Simulation summary

H2O adsorbed on the silicon-terminated (112) face of tetragonal MoSi2 already covered with 12.1 oxygen atoms per square nanometer, 1.24 nm² cell by rev-vdW-DF2 (remark: this method missed its lab check on clean surfaces; the surface itself rearranges; the layer has a lower arrangement that the search missed; may include a further rebuilding of the surface) => ΔE_ads (negative for stable adsorption) -1.29 eV, adsorption energy relative to that on the clean surface (positive = destabilized) -0.85 eV
atomic F adsorbed on α-quartz SiO2(0001) with 9.7 geminal silanols per nm², coverage 0.70 per nm² by r2SCAN+rVV10 (remark: this method missed its lab check; a bond of the surface opens) => binding energy to the surface (negative if bound) -1.04 eV, adsorption energy per half F2 molecule consumed, free F2 as reference -0.18 eV
O3 adsorbate on Ru(0001) precovered with acetylacetonate (acac) at an areal density of 1.9 nm⁻², 1.59 nm² cell, acac: acetylacetonate by optB88-vdW//rev-vdW-DF2 (remark: the same calculation in rev-vdW-DF2 missed its lab check on clean surfaces; includes a transfer of charge that depends on the cell, and is probably overstated; an adsorbed state may be short-lived; only a state on top of the layer, and a chemisorbed one may have been missed; it may split as it lands) => ΔE_ads (negative for stable adsorption) -0.72 eV
BH2N(CH3)2 adsorbed on Mo(321) by rev-vdW-DF2 (remark: this method missed its lab check) => ΔE_ads (negative for stable adsorption) -2.35 eV, ΔEf [BH3(g)/NH3(g)/CH4(g)/H2(g) reference] -2.14 eV
Hf(NEt2)4 adsorbed on hydroxylated monoclinic ZrO2(-111), with 4.5 bridging OH per nm², coverage 0.56 per nm², intact by rev-vdW-DF2//r2SCAN+rVV10 (remark: not checked against measurements; at best metastable, as a reacted form is lower in r2SCAN+rVV10) => binding energy to the surface (negative if bound) -1.24 eV
Ru(EtCp)2 adsorbed on a free monolayer of WSe2, coverage 0.66 per nm², intact by HSE06-D3//r2SCAN+rVV10 (remark: not checked against measurements) => binding energy to the surface (negative if bound) -1.07 eV
EtOH adsorbed on Si(100)-(2×1), with one H on each dimer atom, coverage 0.85 per nm², intact by r2SCAN+rVV10 (remark: not checked against measurements) => binding energy to the surface (negative if bound) -0.33 eV
HfCl4 adsorbed on bare β-Mo2N(001), coverage 0.69 per nm², intact by rev-vdW-DF2 (remark: the same calculation in r2SCAN+rVV10 missed its lab check; the surface is metastable, as it has a lower form) => binding energy to the surface (negative if bound) -3.59 eV
atomic O adsorbed on hydroxylated α-Al2O3(0001), with 5.1 terminal OH and 5.1 bridging OH per nm², coverage 0.73 per nm² by ωB97M-V//r2SCAN+rVV10 (remark: not checked against measurements; a bond of the surface opens) => binding energy to the surface (negative if bound) -1.65 eV, adsorption energy per half O2 molecule consumed, free O2 as reference 1.03 eV
β-phase Si3N4(0001) with 6.0 NH2 and 6.0 NH per square nanometre and C2H2 adsorbed on it, coverage 0.67 per nm², intact by ωB97M-V//r2SCAN+rVV10 (remark: not checked against measurements) => binding energy to the surface (negative if bound) -0.27 eV
IrAl(110) slab with Al/Ir termination carrying adsorbed Al(acac)I2, acac: acetylacetonate by optB88-vdW//rev-vdW-DF2 (remark: the same calculation in rev-vdW-DF2 missed its lab check; some starts fell apart, so it may be short-lived) => ΔE_ads (negative for stable adsorption) -2.31 eV, formation energy relative to Al(s), CH4(g), H2O(g), HI(g) and H2(g) -1.30 eV
atomic S adsorbed on bare Co(0001), coverage 1.19 per nm² by rev-vdW-DF2 (remark: the same calculation in r2SCAN+rVV10 missed its lab check) => binding energy to the surface (negative if bound) -5.27 eV
EtCOOH adsorbed on bare W(110), coverage 0.88 per nm², intact by rev-vdW-DF2 (remark: the same calculation in r2SCAN+rVV10 missed its lab check) => binding energy to the surface (negative if bound) -1.89 eV
adsorbed C2H6 on unpassivated Ge(100) with a p(2×2) buckled-dimer reconstruction, coverage 0.78 per nm², intact by ωB97M-V//r2SCAN+rVV10 (remark: the same calculation in r2SCAN+rVV10 missed its lab check) => binding energy to the surface (negative if bound) -0.35 eV
CH3 adsorbed on Al/Rh-terminated RhAl(110) precovered with 7.9 CH3 per nm², 1.01 nm² cell by optB88-vdW//rev-vdW-DF2 (remark: the same calculation in rev-vdW-DF2 missed its lab check on clean surfaces) => ΔE_ads (negative for stable adsorption) -0.81 eV, adsorption energy relative to that on the clean surface (positive = destabilized) 1.02 eV
NMe3 adsorbed on fluorinated monoclinic HfO2(-111), with 18.3 F per nm², coverage 0.76 per nm², intact by rev-vdW-DF2//r2SCAN+rVV10 (remark: not checked against measurements; the surface is metastable, as it has a lower form; a bond of the surface opens) => binding energy to the surface (negative if bound) -0.88 eV
MoO2Cl2 on fluorinated anatase-phase TiO2(101) with terminal and bridging F densities of 5.2 and 5.2 nm⁻², coverage 0.86 per nm², intact by HSE06-D3//r2SCAN+rVV10 (remark: not checked against measurements; at best metastable, as a reacted form is lower in r2SCAN+rVV10) => binding energy to the surface (negative if bound) -0.58 eV
B2H6 adsorbed on bare Cu(111), coverage 1.14 per nm², intact by rev-vdW-DF2 (remark: the same calculation in r2SCAN+rVV10 missed its lab check) => binding energy to the surface (negative if bound) -0.21 eV
SiH3N(C(CH3)(NCH3))(CH3) adsorbed on Si-terminated MnP-type RhSi(011) (axes b < a < c) by r2SCAN+rVV10//rev-vdW-DF2 (remark: the same calculation in rev-vdW-DF2 missed its lab check; some starts fell apart, so it may be short-lived) => ΔE_ads (negative for stable adsorption) -1.87 eV, ΔEf [CH4(g)/NH3(g)/SiH4(g)/H2(g) reference] 3.00 eV
atomic N adsorbed on bare Si0.5Ge0.5(100), with buckled dimers (p(2×2)), coverage 0.82 per nm² by RPBE-D3//r2SCAN+rVV10 (remark: the same calculation in r2SCAN+rVV10 missed its lab check; the gap nearly closes, so it's sensitive to the cell and method; one random arrangement of the alloy; a bond of the surface opens) => binding energy to the surface (negative if bound) -4.82 eV, adsorption energy per half N2 molecule consumed, free N2 as reference 0.24 eV
atomic H adsorbed on a free monolayer of WS2, coverage 0.72 per nm² by ωB97M-V//r2SCAN+rVV10 (remark: not checked against measurements) => binding energy to the surface (negative if bound) -0.37 eV, adsorption energy per half H2 molecule consumed, free H2 as reference 1.99 eV
Rh(acac)(cod) adsorbed on Rh(111) precovered with 3.8 NH per nm², 1.57 nm² cell, acac: acetylacetonate, cod: 1,5-cyclooctadiene by optB88-vdW//rev-vdW-DF2 (remark: the same calculation in rev-vdW-DF2 missed its lab check on clean surfaces) => ΔE_ads (negative for stable adsorption) -2.03 eV, adsorption energy relative to that on the clean surface (positive = destabilized) 0.71 eV
CO adsorbed on Al/Ni-terminated NiAl(110) precovered with 8.5 CO per nm², 0.94 nm² cell by RPBE//rev-vdW-DF2 (remark: the same calculation in rev-vdW-DF2 missed its lab check on clean surfaces) => ΔE_ads (negative for stable adsorption) 0.28 eV, adsorption energy relative to that on the clean surface (positive = destabilized) 1.20 eV
CH2NH on N/Ti-terminated TiN(100) by r2SCAN+rVV10//rev-vdW-DF2 (remark: the same calculation in rev-vdW-DF2 missed its lab check) => ΔE_ads (negative for stable adsorption) -1.14 eV, E_form (ref. CH4(g), NH3(g), H2(g)) 1.55 eV